First-principles data

Q: What does DFT (PBEsol) give for a neutral calcium-on-cobalt antisite defect (Ca_Co) in Ca3 Co1 O6 Rh1 (No. 167) (44-atom cell)?
A: The net magnetic moment of the simulation cell (spin only) is 12.67 Bohr magnetons and the largest local spin magnetic moment μ_spin is 2.718 Bohr magnetons.

Task: estimate the r2SCAN+rVV10 result for the (001) Mn2 Ti7 surface (No. 12) (17.9 Å film).
Answer: E_surf 2.2 J/m^2

Q: What does r2SCAN meta-GGA give for substitutional palladium (Pd_Ti) (11-fold site) in omega-phase Ti (1 in 36)?
A: The unit-cell parameter a is 4.559 Å, the c lattice constant is 2.827 Å, the average of the 11 shortest interatomic distances from the doping site is 2.885 Å and the relative change in mean atomic volume is -0.299 %.

Q: What does r2SCAN meta-GGA give for Al2 Nb1 Rh1 Ru2 (No. 99)?
A: The DOS near E_F (about ±0.2 eV) is 0.446 states/eV per atom.